Simulation summary

| Compound | Space group | Functional | Result |
|---|---|---|---|
| Lu₂Co₁₅Cu₂ | #12 | r2SCAN | mass density 9.53 g/cm^3; energy relative to competing phases 22 meV/atom; atomisation energy per atom 4.67 eV per atom; N(EF) 0.71 per eV per atom |
| Tl₂Cd₃Te₄ | #15 | r2SCAN+rVV10 | mass density 6.84 g/cm^3; atomisation energy per atom 2.49 eV per atom |
| LiHS·H₂O | #36 | optB86b-vdW | mass density 1.34 g/cm^3; energy relative to competing phases -9 meV/atom |
| TcI₂Cl₂ | #13 | r2SCAN | mass density 4.26 g/cm^3; energy relative to competing phases 3 meV/atom; atomisation energy per atom 2.88 eV per atom |
| LiCaC₂N | #8 | r2SCAN | mass density 2.26 g/cm^3; energy relative to competing phases -25 meV/atom; atomisation energy per atom 5.29 eV per atom |
| LuPb₃ | #139 | r2SCAN | mass density 11.72 g/cm^3; energy relative to competing phases 39 meV/atom; atomisation energy per atom 3.42 eV per atom; N(EF) 0.54 per eV per atom |
| FeNiP | Pnma | r2SCAN | mass density 7.25 g/cm^3; energy relative to competing phases -11 meV/atom; atomisation energy per atom 4.67 eV per atom; N(EF) 0.25 per eV per atom |
| Mn3OsN | Pm-3m | r2SCAN | mass density 10.27 g/cm^3; atomisation energy per atom 4.75 eV per atom; N(EF) 0.658 per eV per atom |